We ran r²SCAN on the (11-20) surface plane of GaNZr2 (No. 160) (9.7 Å thick film) and found that its density of states N(E) averaged over approximately EF ± 0.2 eV is 0.579 states/eV per atom. We ran SG4 on Pb2CN2BrCl (Cm) and found that its E_form is -0.40 eV per atom. When BeMn3Se4 (No. 215) is calculated with HSE06 (remark: not the ground state), the total magnetic moment per atom is 1.88 μ_B/atom. We ran BEEF-vdW on the (11-20) surface plane of Ge2NiSr (No. 166) (8.0 Å thick film) and found that its work function Φ is 3.66 eV.